Computed values

DFT (r2SCAN) gives the monoclinic Zn16SnSi16Sb31 (201) surface (C2) a surface energy σ of 0.69 J m⁻².
DFT (r2SCAN) gives a (312)-oriented surface of cubic Nb6PdPt intermetallic (Pm-3) a surface energy σ of 2.55 J m⁻².
DFT (r2SCAN) predicts that the (131) surface of V3GaN (Cmcm) has a surface energy σ of 2.17 J m⁻².
DFT (r2SCAN) predicts that a (001)-oriented surface of orthorhombic titanium vanadium boride (TiVB2) (Amm2) has a surface energy σ of 2.93 J m⁻².